First-principles data

substitutional Ru on Ti sites at the (113) twin boundary in C54 TiSi₂, 1.4 solutes/nm², a < b < c setting / r2SCAN (remark: not checked against measurements) / segregation energy at the most favourable site relative to the corresponding bulk TiSi₂ site, negative if bound -1.14 eV